{"formula": "Al1 Co2 Sb1 Ta2", "sg": "I-42d, No. 122", "case": "temp. 600 K", "xc": "r2SCAN meta-GGA", "lattice thermal conductivity within one 100 nm grain (a) [W/(m K)]": 5.6, "lattice thermal conductivity within one 100 nm grain (b) [W/(m K)]": 5.6, "lattice thermal conductivity within one 100 nm grain (c) [W/(m K)]": 4.5}